DFT results

| compound | symmetry | system | functional | remark | heat of formation [eV atom⁻¹] | observed |
|---|---|---|---|---|---|---|
| CaYPd4Si2P2 | P4mm | superlattice with 1/1 periodicity | LAK | doubtful: it includes the strain energy of another functional's geometry | -0.83 | - |
| LaYFe2C4 (lanthanum yttrium iron carbide) | P1 | superlattice with 2/2 periodicity | SevenNet-0 (machine-learned potential) | - | -0.32 | - |
| Zr2Mn2Co2SnPb | Pmn21 | 2 + 2 superlattice | PET-OMat-S (machine-learned potential) | - | -0.06 | - |
| BaAgSb | P63/mmc | - | r2SCAN+D3(BJ) | doubtful: it includes the strain energy of another functional's geometry | -0.91 | - |
| Rb2AgP (rubidium silver phosphide) | Cmcm | - | r2SCAN meta-GGA | - | -0.41 | - |
| Ag2Pt | P-3m1 | - | PET-MAD-S 1.6 (machine-learned potential) | - | -0.04 | - |
| intermetallic Ta2NbMo3 | C2/m | - | DFT (PBEsol) | - | -0.11 | - |
| YPtGe2 | Cmcm | - | r2SCAN+rVV10 | doubtful: it includes the strain energy of another functional's geometry | -0.90 | - |
| intermetallic CoInSn | P4/nbm | superlattice with 2/2 periodicity | MACE-MPA-0 (machine-learned potential) | - | -0.04 | - |
| BaSrAu2Si2 | P-6m2 | 3 + 3 superlattice | DFT (PBEsol) | - | -0.64 | - |
| scandium monobismuthide (ScBi) | P6_3/mmc | - | MACE-MPA-0 (machine-learned potential) | - | -0.68 | - |
| intermetallic NbCo2 | Fd-3m | - | AM05 | doubtful: it includes the strain energy of another functional's geometry | -0.23 | formation enthalpy = -13.7 kcal/mol (298 K) |